| compound | system | functional | remark | log10 of the Eyring rate per bond in s⁻¹ (80 °C, 1 mol/L of etchant) |
|---|---|---|---|---|
| the aqueous cleavage of the Si-O bond of SiH(OH)2-OSiH3 (a cluster model of hydrogen silsesquioxane) by F⁻ | 3 further explicit waters, etchant at 1 mol/L, associative path | r2SCAN-D4/SMD//B3LYP-D4 | this method missed its lab check; the change with temperature is unreliable | 4.9 |
| breaking of the Si-O bond in a cluster model of SiO2, SiF3-OSi(OH)3, on reaction with NH2O⁻ in the aqueous phase | microsolvated by 3 extra waters, 1 mol/L etchant, associative route | PBE0-D3(BJ)/SMD//B3LYP-D4 | this method missed its lab check; the change with temperature is unreliable | 3.9 |